Calculated properties

Q: What does transition-state theory on r²SCAN-D4//PBE0-D3(BJ) give for the gas-phase reaction AlH2(NEtMe) → AlH3 + MeN=CHMe (remark: not checked against measurements; the saddle lies below the separated products)?
A: The common logarithm of the unimolecular rate coefficient in the high-pressure limit (s⁻¹), 200 °C is -1.4, the common logarithm of the unimolecular rate coefficient in the high-pressure limit (s⁻¹), 300 °C is 1.4 and the common logarithm of the unimolecular rate coefficient in the high-pressure limit (s⁻¹), 400 °C is 3.2.

Q: What does transition-state theory with Eckart tunneling on r²SCAN-D4//ωB97X-D3(BJ) give for the gas-phase protolysis Pt(MeCp)(CH3)3 + H2O2 → Pt(MeCp)(CH3)2(OOH) + CH4 (remark: the same calculation in ωB97M-V missed its lab check on rates)?
A: The base-10 logarithm of the limiting high-pressure rate constant k∞ in cm³ molecule⁻¹ s⁻¹ at 100 °C is -31.9, the base-10 logarithm of the limiting high-pressure rate constant k∞ in cm³ molecule⁻¹ s⁻¹ at 200 °C is -28.4, the base-10 logarithm of the limiting high-pressure rate constant k∞ in cm³ molecule⁻¹ s⁻¹ at 300 °C is -26.1 and the base-10 logarithm of the limiting high-pressure rate constant k∞ in cm³ molecule⁻¹ s⁻¹ at 400 °C is -24.4.

Task: estimate the r²SCAN ΔSCF on r²SCAN+rVV10 geometries result for an O atom (in O2S; bonded to S) of reacted SO2 (inserted into a surface Si-Si bond) on Si(100)-(2×1):Cl with Cl–Si–Si–Cl dimers (0.85 nm⁻² coverage) (remark: its lab check passed, but had no case like this; other products may be lower).
Answer: BE(O 1s) relative to E_vac of the surface prior to adsorption (single-line experimental calibration) 536.36 eV

Task: estimate the transition-state theory on r²SCAN+rVV10 result for one Cl2 molecule in densified SiO2 glass (diffusion bottleneck of a single cell, in an Si8O8 ring, centered 2.12 Å from the closest atom of the guest-free glass, closest contact d(Cl–O) = 2.65 Å) (remark: not checked against measurements; the glass is a bond-switching model; for the intact gas, which may also react with the glass; a lower path may be missing; uncertain by an order of magnitude or more; a real film may be far more permeable).
Answer: log10 P at 25 °C for that cell (dilute-gas permeability P in mol/(m·s·Pa)) -78.3, log10 P at 200 °C for that cell (dilute-gas permeability P in mol/(m·s·Pa)) -55.5, log10 P at 400 °C for that cell (dilute-gas permeability P in mol/(m·s·Pa)) -43.9 and log10 P at 900 °C for that cell (dilute-gas permeability P in mol/(m·s·Pa)) -32.1

Task: estimate the DD-RSH-CAM result for the point defect C_{O} in zircon-type hafnium(IV) silicate (remark: an unsure finite-size correction).
Answer: charge-state transition level (4+/6+) referenced to the VBM 2.58 eV and charge-state transition level (4+/6+) under the CBM 6.29 eV

Task: estimate the r²SCAN + T-matrix and Boltzmann transport result for the point defect Se_{O} in beta-gallium sesquioxide (space group C2/m, monoclinic) (threefold-coordinated O site (two octahedral Ga neighbors), neutral charge state, defect concentration 1×10²⁰ cm⁻³, lattice parameters b < c < a) (remark: this method missed its lab check).
Answer: κph (∥ a, 300 K) 12.9 W/(m·K), κph (∥ b, T = 300 K) 19.4 W/(m·K) and lattice contribution to the thermal conductivity normal to both the a and b axes at 300 K 16.6 W/(m·K)

Task: estimate the ωB97X-D3(BJ) result for gaseous Ru(allyl)Cl(CO) (name: (allyl)(carbonyl)chlororuthenium).
Answer: ZPVE 2.232 eV

Task: estimate the RPBE result for Co_6 cluster on TiN(111) with O at 100% of the next-layer N sites (most stable configuration found, no reaction with the surface) (remark: the same calculation in r2SCAN+rVV10 missed its lab check; an idealized termination).
Answer: energy per atom to break the cluster up completely into isolated adatoms on the surface 0.47 eV, detachment energy of one atom to an isolated adatom 0.68 eV, E_f/atom, referenced to the bulk metal 1.81 eV, cluster binding energy per atom with respect to atoms in vacuum (> 0 if bound) 2.55 eV and dissociation energy into adsorbed 4-atom and 2-atom clusters 1.84 eV

Q: What does optB88-vdW//rev-vdW-DF2 give for H loss from adsorbed Mo(NH2)Cl4 to give Mo(NH)Cl4* and H* on β-Mo2N(001) with Mo/N termination (remark: this method puts whole depositions too far uphill)?
A: The reaction energy for separately adsorbed reactants and products is 0.09 eV.

Q: What does LAK on r²SCAN geometries give for an In atom (bonded to 6 O; 3.50 Å from the defect) at interstitial H (charge -1; as H on metal; nearest metals Zn at 1.6 Å, Zn at 1.8 Å, Ga at 2.6 Å, Zn at 2.7 Å and In at 3.2 Å) in InGaZnO4 (amorphous) (remark: such values missed their lab check, which had only other elements; a learned potential made the glass; usually not the lowest form at this charge)?
A: The ¹¹⁵In quadrupole coupling C_Q (eQV_zz/h) is -117 MHz.

Task: estimate the rev-vdW-DF2 result for solid Ir(C16H27)(C2H4)2 (C16H27 has SMILES Cc1c(C(C)C)c(C(C)C)[c-](C)c1C(C)C) (hypothetical molecular crystal built by substitution into the Rh analogue's structure, P21/c, 4 f.u. per primitive cell).
Answer: average iridium–carbon bond length 2.196 angstrom, closest intermolecular H···H contact 2.19 angstrom, min. intermol. C-H dist. 2.90 angstrom and closest intermolecular C···C contact 3.66 angstrom

Q: What does HSE06 on r²SCAN+rVV10 geometries give for wurtzite Al0.83Sc0.17N with compensating vacancies on 4.17% of the cation sites and compensating vacancies on 4.17% of the N sites (stress-free, one quasi-random Al38Sc8N46 cell, lowest unconstrained path found for polarization reversal in 48 formula units) (remark: not checked against measurements)?
A: The energy barrier for polarization reversal is 45.6 meV per formula unit.

Q: What does r²SCAN-D4//PBE0-D3(BJ) give for the gas-phase reaction Mg(acac)2(NH3) → Mg(acac)2 + NH3 (acac: acetylacetonato) (remark: not checked against measurements)?
A: The bond dissociation energy at 298 K (as an enthalpy) is 52.8 kJ/mol.

Task: estimate the PBEsol + dilute-defect thermodynamics result for the point defect Si_{i} in rhodium monosilicide (RhSi) (space group Pnma, orthorhombic) (non-split, open-site interstitial, lowest E_f of those found) (remark: not checked against measurements).
Answer: effective formation energy at 300 °C in the stoichiometric crystal 3.07 eV, E_f^eff (300 °C, 0.2 at.% excess Rh) 4.59 eV and E_f^eff (300 °C, 0.2 at.% excess Si) 1.57 eV

Q: What does HSE06 give for H on O's site in Si2ON2 (space group Cmc21) (remark: this charge state isn't settled)?
A: The shortest H–Si bond length, q = -2 is 1.57 angstrom and the H dopant offset from the lattice site at q = -2 is 1.51 angstrom.

Task: estimate the scalar-relativistic r²SCAN result for a neutral Ne atom interacting with a neutral Hg atom in vacuum (energetically lowest electronic state obtained).
Answer: highest occupied orbital eigenvalue εH at 0.25 Å -2.07 eV, highest occupied orbital eigenvalue εH at 0.3 Å -2.64 eV, highest occupied orbital eigenvalue εH at 0.35 Å -3.19 eV, highest occupied orbital eigenvalue εH at 0.4 Å -3.95 eV, highest occupied orbital eigenvalue εH at 0.45 Å -4.26 eV and highest occupied orbital eigenvalue εH at 0.5 Å -5.09 eV

Q: What does r²SCAN give for the point defect Mg_{Ti} in rutile (titanium(IV) oxide)?
A: The shortest Mg–O bond length, q = 0 is 1.92 angstrom and the Mg dopant offset from the lattice site at q = 0 is 0.22 angstrom.

Q: What does GGA-PBEsol give for the C interstitial solute at the 70° (10 -6 -4 1)/(8 -6 -2 -9) asymmetric GB in hcp-Ru (number 79 of 94 candidate sites, most stable first, ranked by a machine-learned force field, solute areal density 0.99 nm⁻²) (remark: not checked against measurements)?
A: The segregation energy relative to the most stable bulk Ru site (negative = bound) is 0.12 eV.

Q: What does r²SCAN+rVV10 on rev-vdW-DF2 geometries give for an ordered monolayer of the sulfonic acid C6H6O3S (R-SO3H → RSO3* + H*, R = phenyl, H* on a surface anion) on clean Cu2O(111) surface (4.84 molecules per square nanometre, with 3 in the computational cell) (remark: this kind of calculation missed its lab check; such changes were mostly too negative; a non-stoichiometric surface may be more stable; not every molecule is bonded to the surface; protons moved, so the layer isn't quite the equation's product; includes a rearrangement of the surface)?
A: The work function change upon coating (vacuum level shift, no band bending) is -2.15 eV.

Q: What does r²SCAN give for the polar Pca2₁ phase of HfO2 with 18.8 cat.% Fe and compensating vacancies on 4.69% of O sites (at zero stress, single quasirandom Hf26Fe6O61 supercell without domain walls, tensor axes: 1 long axis, 3 along P (P = 0 in fluorite)) (remark: not checked against measurements)?
A: The C11 is 272 GPa, the C22 is 352 GPa, the C33 is 355 GPa, the C23 is 110 GPa, the C13 is 73 GPa and the C12 is 100 GPa.

Q: What does binary-encounter-Bethe (BEB) theory on Hartree-Fock orbitals with an ωB97M-V threshold give for gaseous HfH2Cl2 (name: dichlorodihydridohafnium) (remark: not checked against measurements; Hartree-Fock's electronic state may differ from DFT's)?
A: The maximum total electron-impact ionization cross section is 10.8 Å² and the electron energy at the peak of the ionisation cross section is 69 eV.

Task: estimate the r²SCAN+rVV10 result for rock salt-type ZnO:Mg (4.17% of cations) (stress-free, Zn46Mg2O48 SQS supercell, one configuration) (remark: not checked against measurements).
Answer: cell parameter a 4.251 angstrom

Q: What does r²SCAN give for a Ga atom (bonded to 4 O; 3.04 Å from the defect) at an O vacancy (charge +2; the missing O was bonded to 1 In and 3 Ga; nearest metals Ga at 2.2 Å, In at 2.3 Å, Ga at 2.5 Å, Ga at 2.6 Å and Ga at 3.0 Å) in a-In–Ga–Zn–O with cation ratio In:Ga:Zn = 1:3:2 (remark: not checked against measurements; a learned potential made the glass; without the cell's charged background, about 0.2 eV higher per unit of positive charge; with the core hole its sign may differ)?
A: The initial-state Ga 1s core-level binding energy shift relative to the Ga average in the defect-free film is 0.36 eV and the initial-state chemical shift of the Ga 1s XPS binding energy from the same atom's defect-free value is 0.04 eV.

Q: What does B2GP-PLYP-D3(BJ)//ωB97X-D3(BJ) give for the gas-phase dissociative electron attachment e⁻ + nBuOH → nBu + OH⁻ (parent molecule: 1-butanol) (remark: not checked against measurements)?
A: The 0 K thermochemical limit for the reaction is 2.14 eV.

Q: What does r²SCAN give for the (110) surface of MgF2 (space group P42/mnm) (rutile-type structure, 16.3 Å slab, relaxed in the 1×1 cell, cut between atomic planes 0.69 Å apart, with F outermost on both sides, for the Mg atom 1.13 Å below the outermost atom)?
A: The out-of-plane displacement Δz from the bulk site (positive outward) is 0.18 angstrom, the lateral atomic relaxation from the bulk-truncated position is 0.00 angstrom, the Bader effective charge Q is 1.72 e and the minimum Mg-F distance is 1.891 angstrom.

Task: estimate the HSE06 result for the point defect S_{N} in β-trisilicon tetranitride (space group P63/m, hexagonal) (N site with 3 Si ligands, mean bond length 1.73 Å, net spin moment 1 μB when the charge is 0 and 0 μB when it is -1) (remark: one charge is never the lowest (negative U)).
Answer: charge-state transition level (-/0) referenced to the VBM 3.65 eV and charge-state transition level (-/0) under the CBM 2.11 eV

Task: estimate the HISS result for the point defect As_{O} in baddeleyite-type hafnium(IV) oxide (O site surrounded by 3 Hf atoms averaging 2.08 Å away, m_tot(q = +3) = 0 μB, m_tot(q = +2) = 1 μB, q = +3 not in its ground-state configuration) (remark: it has rearranged away from the named sites; one charge is never the lowest (negative U); the host also self-traps holes; such values missed their lab check).
Answer: classical (Franck-Condon) emission energy for radiative hole capture at charge +2 1.54 eV and vertical photoionisation energy for hole release from charge state +3 5.11 eV

Task: estimate the RPBE ΔSCF on r²SCAN+rVV10 geometries result for a C atom (bonded to H and 2 N; one of 3 alike) of gaseous tris(N,N'-diisopropylformamidinato)indium (In(iPr-fmd)3) (molecule in isolation) (remark: its lab check passed, but lacked some of these elements).
Answer: C 1s core-electron binding energy (CEBE) relative to vacuum after calibration to a single measured line 291.04 eV and C 1s XPS peak shift in binding energy, referenced to C with 4 bonded H neighbours in CH4 vapour 0.20 eV

Q: What does r²SCAN ΔSCF give for an In atom (neighbours O at 2.10, 2.14, 2.15 and 2.29 Å; H at 1.85 Å; nearest metal Ga at 3.08 Å; 1.85 Å from the defect) at an O vacancy holding one H (charge +1; as H on metal; the missing O was bonded to 2 In and 2 Ga; nearest metals Ga at 1.8 Å, Ga at 2.2 Å, In at 2.3 Å, In at 2.7 Å and Ga at 3.5 Å) in In-Ga-O in the amorphous phase (In:Ga at. ratio 1:2) (remark: not checked against measurements; a learned potential made the glass; includes a lasting rearrangement of the glass; without the cell's charged background, about 0.2 eV higher per unit of positive charge)?
A: The EB(In 3d) − ⟨EB(In 3d, defect-free film)⟩ is 0.18 eV.

Q: What does a collision-limit estimate on ωB97M(2)//PBE0-D3(BJ) give for the gas-phase reaction MoO(OEt)4 → MoO(OEt)3 + OEt (remark: not checked against measurements)?
A: The common logarithm of an upper bound on the high-pressure-limit rate constant in s⁻¹ at 200 °C is -10.2, the common logarithm of an upper bound on the high-pressure-limit rate constant in s⁻¹ at 300 °C is -4.7 and the common logarithm of an upper bound on the high-pressure-limit rate constant in s⁻¹ at 400 °C is -0.8.

Q: What does RPBE give for N at the coincidence interface of Ru(0001) with N-terminated WC-type TaN(0001) (solute coverage 1 atom per 1.01 nm², 16:13 coincidence cell, 13.9° rotation, TaN strained 2.2% and 2.2%) (remark: not checked against measurements; an idealized interface, with no sites tried inside the TaN)?
A: The E_seg,min (from a bulk Ru interstitial site, negative if bound) is -0.84 eV.

Q: What does harmonic transition-state theory on r²SCAN+rVV10//rev-vdW-DF2 give for the reaction SiF2CH3* → CH3* + SiF2* on Si-terminated TaSi2(10-12) (remark: the same calculation in rev-vdW-DF2 missed its lab check on barriers)?
A: The log10 of the rate constant of the forward reaction in s⁻¹ at 200 °C is 5.2, the log10 of the rate constant of the forward reaction in s⁻¹ at 300 °C is 6.4, the log10 of the rate constant of the forward reaction in s⁻¹ at 400 °C is 7.3 and the base-10 logarithm of the per-site reverse rate constant in s⁻¹ at 300 °C and unit coverages is 7.6.